LDA+SOC gives the (010) surface of URuB4 (Cmmm) (9.3 Å film) an electron work function of 3.53 eV. r²SCAN+rVV10 gives Pb2CdI6 (P-31m) a computed E_g (direct) of 2.915 eV.